Within r2SCAN meta-GGA, ordered Zr0.25Ti0.75N (space group No. 65) is found to have a bare Drude plasma energy of 7.24 eV, a minimum Drude plasma frequency over polarization directions of 7.12 eV, a lowest plasmon excitation energy of 2.78 eV, a photon-energy span of the clear window above the plasmon of 0.00 eV, a plasmonic figure of merit −ε′/ε″ at 633 nm of 3.8 and a solar absorptance at zero transmittance of 22 %.

Within r2SCAN meta-GGA, Ag6SbF12 (space group No. 148) is found to have a mean Bader charge on silver atoms of 0.88 e, a mean Bader charge on antimony atoms of 3.37 e and a mean Bader charge on fluorine atoms of -0.72 e.

Ti5Re4Ga (space group No. 123) was studied in r2SCAN meta-GGA, where its reflectivity (450 nm) equals 51 %, its reflectivity (550 nm) equals 51 %, its reflectivity (633 nm) equals 52 % and its reflectivity (650 nm) equals 51 %.

Within r2SCAN meta-GGA, Mg3Cu8Ge (space group No. 160) is found to have a N(EF) of 0.36 per eV per atom.

Pt5Cu4Al (space group No. 123) was studied in r2SCAN meta-GGA, where its hyperbolic window width equals 0.00 eV and its mean imaginary dielectric constant ε₂ due to interband transitions at wavelengths of 800 to 2500 nm equals 42.

Within HSE06 hybrid DFT, Ra2TcF8 (space group No. 12) is found to have a calculated bandgap of 4.32 eV.

Within r2SCAN meta-GGA, Ni3Al15Ge4 (space group No. 229) is found to have a Ni 3d orbital occupancy per atom of 8.9, an EF-referenced center of mass of the occupied Ni 3d partial DOS of -2.73 eV, an Al 3p orbital occupancy per atom of 2.0, an EF-referenced center of mass of the occupied Al 3p partial DOS of -3.94 eV, a Ge 4s orbital occupancy per atom of 1.3 and an EF-referenced center of mass of the occupied Ge 4s partial DOS of -8.29 eV.

Ru2RhPt (space group Pmma) was studied in r2SCAN meta-GGA, where its bare Drude plasma energy equals 7.85 eV, its minimum Drude plasma frequency over polarization directions equals 6.67 eV, its lowest plasmon excitation energy equals 9.27 eV, its plasmonic figure of merit −ε′/ε″ at 633 nm equals 0.92, its solar absorptance at zero transmittance equals 19 % and its visible light transmission (VLT) through a 10 nm film equals 9 %.